Computed values

fluorinated m-HfO<sub>2</sub>(-111) (18.3 F/nm²) with adsorbed BH<sub>3</sub>, coverage 0.76 per nm², intact / r²SCAN+rVV10 (remark: the surface is metastable, as it has a lower form) / shortest bond length between an H atom of the adsorbate and an Hf atom of the surface 2.04 Å / shortest bond length between an B atom of the adsorbate and an F atom of the surface 1.57 Å / largest adsorption-induced change in B-H bond length 0.059 Å